{"compound": "gaseous GeS", "system": "name: germanium monosulfide", "method": "ωB97M-V without VV10//ωB97X-D3(BJ)", "μ_tot [D]": 2.37}
{"compound": "wurtzite AlN", "system": "Ge atom occupying a N lattice site (GeN), global-minimum configuration found for each charge state", "method": "HSE06", "remark": "not checked against measurements", "relaxation volume for q = +1, EF at the VBM [Å³]": 17.1, "relaxation volume for q = +1, EF at the CBM [Å³]": 24.1, "gradient of formation energy against tensile biaxial strain, (001) plane, charge +1, p-type limit (EF at VBM) [meV/%]": -290, "strain derivative of the defect formation energy for uniaxial stress along [100] (tensile strain positive), charge state +1, EF at the VBM, minimum over defect orientations [meV/%]": -127, "max ∂E_form/∂ε for [100] uniaxial stress, tension positive, maximum taken over orientations, charge state q = +1, εF = VBM [meV/%]": -54}
{"compound": "Si + Ru system (two neutral atoms in free space)", "system": "lowest electronic state found, relative to the separated-atom limit", "method": "scalar-relativistic LDA", "remark": "not checked against measurements", "E_int at R = 0.2 Å [eV]": 11096.1, "E_int at R = 0.25 Å [eV]": 6792.1, "E_int at R = 0.3 Å [eV]": 4450.1, "E_int at R = 0.35 Å [eV]": 3090.3, "E_int at R = 0.4 Å [eV]": 2209.1, "E_int at R = 0.45 Å [eV]": 1580.1}
{"compound": "gaseous Rh(CO)(N2)⁻", "system": "singlet, anion of: carbonyl(dinitrogen)rhodium", "method": "ωB97X-D3(BJ)", "d(Rh–C) [Å]": 1.809, "centre-to-ligand Rh–N distance [Å]": 1.919, "C–Rh–N angle [degrees]": 143}
{"compound": "isolated H2S molecule on unsupported graphene with a V6 pore (one hexagon removed) lined by 6 N atoms in place of C", "method": "HSE06-D3(BJ) on r2SCAN+rVV10 geometries", "remark": "r2SCAN+rVV10 missed its lab check on the few such cases measured; one such state, which may not be the lowest", "energy relative to the free gas (dissociated and chemisorbed) [eV]": -0.41}
{"compound": "bare Ru(0001) slab", "system": "H2O adsorbed on a full inhibitor layer of butylamine (bound by BuNH2 → C4H10N* + ½ H2; 2.5 per nm²), cell footprint 1.57 nm²", "method": "transition-state theory on r2SCAN+rVV10", "remark": "this method missed its lab check on layers' densities and losses", "Arrhenius E_des for intact molecular desorption at 250 °C [eV]": 0.57, "log10 of the desorption prefactor of the molecularly adsorbed species in s⁻¹ at 250 °C": 15.0, "log10 of the rate coefficient for molecular desorption in s⁻¹ at 150 °C": 8.2, "log10 of the rate coefficient for molecular desorption in s⁻¹ at 250 °C": 9.5, "log10 of the rate coefficient for molecular desorption in s⁻¹ at 350 °C": 10.4, "log10 of the rate coefficient for molecular desorption in s⁻¹ at 450 °C": 11.0}
{"compound": "organosilicate glass (SiCOH) with two methyl groups to three Si (modelled as Si27C18O45H54)", "system": "reaction Si-CH3 + NH3 → Si-NH2 + CH4 of one molecule with one Si-CH3 bond, at one 1.83 Å bond picked for a low transition state, with the attacked Si bonded to 3 O and 1 C, and the leaving C to 3 H and 1 Si at angles of 110°, 110° and 113° to the bond", "method": "r2SCAN on r2SCAN+rVV10 geometries", "remark": "barely checked against measurements; the glass is a bond-switching model; probably about 0.2 eV too low, to judge by coupled cluster on molecules", "ETS (vs. free gas + empty glass) [eV]": 2.01, "activation barrier ΔE‡ referenced to the molecule's most stable precursor state at the bond [eV]": 1.48}
{"compound": "AlRu", "space_group": "Pm-3m", "system": "bound P–vacancy pair, with the vacancy on the Ru site,, P coordination: 7 Ru + 4 Al, one Al shifted from Al site to Ru site, includes vacancy creation, reference states: gaseous P2 for P, pure element for removed Ru", "method": "r²SCAN", "remark": "not checked against measurements", "heat of solution without zero-point correction [eV]": -1.17, "dissolution energy including zero-point vibrational energy [eV]": -1.15}
{"compound": "a-HfO2 slab with 6.7 surface OH per nm²", "system": "reaction [C2H3O2]* + Hf(OtBu)4 → OtBu* + [C2H3O2]Hf(OtBu)3* (Hf(OtBu)4 = tetrakis(tert-butoxo)hafnium) at a full inhibitor layer of acetic acid (bound by AcOH + OH* → C2H3O2* + H2O; 6.7 per nm²), 1.19 nm² slab cell, gas phase at 10 Pa", "method": "transition-state theory on HSE06-D3(BJ)//r2SCAN+rVV10", "remark": "not checked against measurements; crowded by its periodic images; from a constrained structure, not a true saddle; one patch of a glass that a learned potential made; other bonds change too; the product can fall back, so it assumes a further step that takes 1 s; with estimated vibrations", "log10(net TOF / s⁻¹) at 150 °C, without competing reactions": -31.6, "log10(net TOF / s⁻¹) at 250 °C, without competing reactions": -29.6, "log10(net TOF / s⁻¹) at 350 °C, without competing reactions": -28.3}
{"compound": "OH-terminated α-cristobalite SiO2(101) bearing 4.9 single Si–OH groups per square nanometer", "system": "O atom (bonded to C and Hf; one of 4 alike) of intact adsorbed Hf(OiPr)4, surface coverage 0.61 nm⁻²", "method": "HSE06 ΔSCF on r2SCAN+rVV10 geometries", "remark": "not checked against measurements; at best metastable, as a reacted form is lower", "core-level O 1s binding-energy shift (relative to O bonded to C and Hf in gaseous Hf(OiPr)4) [eV]": -0.23}
{"compound": "Al-doped rutile TiO2 with 2 Al replacing Ti and 1 O vacancy per 8 formula units", "system": "single-domain epitaxial (110) film at 0 K, biaxial strain of -1%, fixed cell, most stable of the arrangements tested, Cm phase, ideal rutile frame with a ≤ b", "method": "PBEsol", "remark": "the same calculation in r2SCAN+rVV10 missed its lab check; the cell is polar, so this may be a frozen ferroelectric's response; undoped rutile TiO2 comes out much too soft", "smallest principal value of the zero-frequency dielectric tensor": 24.2, "second-largest eigenvalue of the total (electronic + ionic) dielectric tensor": 25.2, "static dielectric constant κ along the highest-permittivity principal axis": 51.5}
{"compound": "otherwise H-passivated Si(110) surface", "system": "reaction GeH3* + H* → GeH2* + H2(g) (elimination from an adsorbed fragment; the group's H leaves with the other site's H) at two bonded surface atoms (Ge-GeH3 and Ge-H), cell cross-section 1.25 nm² parallel to the surface", "method": "r2SCAN+rVV10", "remark": "not checked against measurements; the path's product lies well above the lowest", "reaction energy to the separated products [eV]": 1.83, "reaction energy ΔE before by-product desorption, products adsorbed [eV]": 1.75, "desorption energy of the gaseous product [eV]": 0.07}
{"compound": "an isolated pair of neutral Ni and In atoms", "system": "lowest electronic state found, relative to the separate atoms", "method": "scalar-relativistic MP2", "remark": "not checked against measurements; far from CCSD(T), as second order isn't enough", "E_int at R = 1.5 Å [eV]": 12.54, "E_int at R = 1.6 Å [eV]": 6.398, "E_int at R = 1.8 Å [eV]": -0.075, "E_int at R = 2 Å [eV]": -2.564}
{"compound": "wurtzite polymorph of Zn0.67Mg0.33O with S substituting for 4.17 of every 100 anions", "system": "fully relaxed, single Zn32Mg16O46S2 SQS", "method": "r²SCAN", "remark": "not checked against measurements", "lattice constant a [Å]": 3.270, "cell length c [Å]": 5.212}
{"compound": "CaO(100) at zero adsorbate coverage", "system": "reaction Ca* + SiCl4(g) → [1 Si in Ca's place, with 2 Cl adsorbed]* + CaCl2(g) at a top Ca atom (originally bonded to 5 O), simulation cell with a 1.37 nm² cross-section parallel to the surface", "method": "HSE06-D3(BJ)//r2SCAN+rVV10", "remark": "not checked against measurements", "ΔE_conv [eV]": -3.01}
{"compound": "H_i in a-In-Ga-O (In:Ga = 3:1)", "system": "180-atom supercell, sample 7", "method": "r²SCAN", "remark": "a learned potential made the glass; not checked against measurements; the RPA puts such levels lower in energy; the trap may ionise in a larger cell", "Ec − E(+1/-1), lowest-energy site for each charge state [eV]": -0.95}